Calculated properties

1. bare InP(110) surface, surface P atom (bonded to 3 In, and to Cl of the adsorbate; 0.4 Å below the adsorbate-free surface's top heavy atom) beside reacted Cl2 (split into Cl (on In) and Cl (on P)), surface coverage 0.68 nm⁻²: r²SCAN ΔSCF on r²SCAN+rVV10 geometries (remark: its lab check passed, but had no case like this; other products may be lower) P 2p3/2 binding energy (referenced to the vacuum level of the adsorbate-free surface, calibrated to one measured line) 134.84 eV, EB(P 2p3/2) − EB(substrate P 2p3/2) 1.52 eV, P 2p3/2 initial-state shift vs. the substrate line 1.15 eV, final-state contribution to the P 2p3/2 core-level shift relative to the substrate peak 0.37 eV
2. bare GaP(110): PBEsol ΔSCF on r²SCAN+rVV10 geometries bulk-like P 2p3/2 binding energy at about 4 Å depth (vacuum-level reference, calibrated using one measured line) 133.90 eV